DFT results

compound	symmetry	method	mean distance from the Cu site to its 12 nearest neighbours [Å]
Cu5Co	C2/m, no. 12	PBEsol	2.511
AlCu2	C2/c, no. 15	r²SCAN	2.596
AgCo4Cu3	Cm, no. 8	PBEsol	2.566